crystal	case	method	remark	log10(net TOF / s⁻¹) at 150 °C, without competing reactions	log10(net TOF / s⁻¹) at 250 °C, without competing reactions	log10(net TOF / s⁻¹) at 350 °C, without competing reactions
amorphous SiO2 surface with an OH density of 4.1 nm⁻²	reaction O-H* + Ta(NMe2)5 → O-Ta(NMe2)4* + HNMe2 (Ta(NMe2)5 = pentakis(dimethylamido)tantalum) at a full inhibitor layer of (dimethylamino)trimethylsilane (bound by SiMe3(NMe2) + H* → SiC3H9* + C2H7N; 2.8 per nm²), 1.45 nm² supercell, gas pressure 10 Pa	transition-state theory on optB88-vdW//r2SCAN+rVV10	not checked against measurements; a higher saddle may lie on the way; one patch of a glass that a learned potential made; the slab has a lower form; with estimated vibrations	-33.4	-27.9	-24.1